crystal; space group; method; result; measured
lithium silver fluoride (Li2AgF3); P-3m1; r2SCAN meta-GGA; "density 4.99 g/cm³; energy above competing phases 19 meV/atom; cohesive energy 3.92 eV/atom"; -
La2MgRu3 intermetallic; R-3m; r2SCAN meta-GGA; "density 8.39 g/cm³; states at Fermi level 0.57 per eV per atom"; -
MoSe2Te; P-6m2; r2SCAN+rVV10; "density 6.58 g/cm³; energy above competing phases 142 meV/atom; cohesive energy 3.90 eV/atom; states at Fermi level 0.48 per eV per atom"; -
vanadium cobalt boride (VCoB); Pnma; r2SCAN meta-GGA; "density 7.16 g/cm³; energy above competing phases 103 meV/atom; cohesive energy 5.70 eV/atom; states at Fermi level 0.76 per eV per atom"; -
Sc6OsBi2; P-62m; r2SCAN meta-GGA; "density 6.95 g/cm³; energy above competing phases -23 meV/atom; cohesive energy 4.70 eV/atom; states at Fermi level 0.81 per eV per atom"; -
LiZnSi; P63/mmc; r2SCAN meta-GGA; "density 3.64 g/cm³; energy above competing phases 123 meV/atom; cohesive energy 2.67 eV/atom; states at Fermi level 0.24 per eV per atom"; -
Br2ClO6Sc; C2; DFT-LDA; density 2.73 g/cm³; -
silver cadmium niobium fluoride (AgCd2NbF6); P-31m; r2SCAN+rVV10; "density 5.83 g/cm³; energy above competing phases 79 meV/atom; cohesive energy 4.10 eV/atom; states at Fermi level 0.09 per eV per atom"; -
caesium hexafluorobismuthate; R-3; r2SCAN meta-GGA; "density 5.06 g/cm³; energy above competing phases -128 meV/atom; cohesive energy 3.44 eV/atom"; -
potassium germanium tribromide; R-3; r2SCAN+rVV10; "density 3.27 g/cm³; cohesive energy 3.00 eV/atom"; -
silver iodide (AgI2); C2/m; r2SCAN+rVV10; "density 5.52 g/cm³; cohesive energy 2.17 eV/atom"; -
beta-Mn-type Al2CMo3; -; r2SCAN meta-GGA; "density 7.30 g/cm³; energy above competing phases 61 meV/atom; cohesive energy 5.48 eV/atom; states at Fermi level 0.61 per eV per atom"; -
lithium copper phosphide (Li2CuP); F-43m; r2SCAN meta-GGA; "density 3.80 g/cm³; cohesive energy 3.17 eV/atom"; -
PbLa2Mo4O16; C2; r2SCAN meta-GGA; "density 5.41 g/cm³; energy above competing phases 7 meV/atom; cohesive energy 5.95 eV/atom"; -
lanthanum rhenium carbide (La2ReC2); Pnma; DFT (PBEsol); "density 8.71 g/cm³; states at Fermi level 0.43 per eV per atom"; -
InPS4; I-4; r2SCAN+rVV10; "density 3.15 g/cm³; energy above competing phases 1 meV/atom"; density 3.16 g/cm³ (tetragonal)
sodium strontium copper phosphide (NaSrCu2P2); P-3m1; r2SCAN meta-GGA; "density 4.24 g/cm³; energy above competing phases 20 meV/atom; cohesive energy 3.57 eV/atom; states at Fermi level 0.20 per eV per atom"; -
sodium vanadium molybdenum oxide (NaVMoO6); P-1; r2SCAN meta-GGA; "density 3.81 g/cm³; energy above competing phases -10 meV/atom; cohesive energy 5.49 eV/atom"; -
radium rhodium boride (Ra2Rh5B4); Fmmm; DFT (PBE); "density 9.70 g/cm³; cohesive energy 5.46 eV/atom; states at Fermi level 0.46 per eV per atom"; -
titanium nickel ruthenium phosphide (Ti3Ni15Ru5P6); Cm; DFT (PBEsol); "density 8.28 g/cm³; states at Fermi level 0.49 per eV per atom"; -
mercury(II) sulfate; Pmn2_1; r2SCAN meta-GGA; "density 6.39 g/cm³; energy above competing phases -65 meV/atom; cohesive energy 3.60 eV/atom"; density 6.47 g/cm³ (orthorhombic, 298 K)
yttrium copper telluride (YCuTe2); P3m1; r2SCAN+rVV10; "density 6.10 g/cm³; energy above competing phases 29 meV/atom; cohesive energy 4.42 eV/atom"; -
F6KO5Ta3; R32; r2SCAN meta-GGA; "density 4.96 g/cm³; cohesive energy 6.25 eV/atom"; -
F3Li5O2; R3m; r2SCAN meta-GGA; "density 2.52 g/cm³; energy above competing phases 42 meV/atom; cohesive energy 4.08 eV/atom"; -
KBaCuO3; Imm2; DFT (PBE); "density 4.72 g/cm³; energy above competing phases 83 meV/atom; cohesive energy 4.05 eV/atom; states at Fermi level 0.79 per eV per atom"; -
ThBi intermetallic; Fm-3m; r2SCAN meta-GGA; "density 10.71 g/cm³; energy above competing phases -3 meV/atom; cohesive energy 4.86 eV/atom; states at Fermi level 0.82 per eV per atom"; -
S2Te4Zr3; P3m1; r2SCAN+D4; "density 5.45 g/cm³; energy above competing phases 12 meV/atom; states at Fermi level 0.11 per eV per atom"; -
MnIr4 intermetallic; I4/m; r2SCAN meta-GGA; "density 19.52 g/cm³; energy above competing phases 17 meV/atom; cohesive energy 6.54 eV/atom; states at Fermi level 0.77 per eV per atom"; -
potassium lithium niobium oxide (K4LiNb3O10); P6_3mc; r2SCAN meta-GGA; "density 3.45 g/cm³; energy above competing phases 40 meV/atom; cohesive energy 5.53 eV/atom"; -
Pd2AuTl intermetallic; I4/mmm; r2SCAN meta-GGA; "density 14.76 g/cm³; cohesive energy 3.64 eV/atom; states at Fermi level 0.266 per eV per atom"; -
GePdS; Pmn2_1; r2SCAN+rVV10; "density 6.67 g/cm³; energy above competing phases 33 meV/atom; cohesive energy 4.34 eV/atom; states at Fermi level 0.08 per eV per atom"; -
marcasite iron disulphide; -; r2SCAN meta-GGA; "density 4.93 g/cm³; energy above competing phases -94 meV/atom; cohesive energy 4.04 eV/atom"; density 4.87 g/cm³ (marcasite, 298 K), cohesive energy 3.92 eV per atom (marcasite)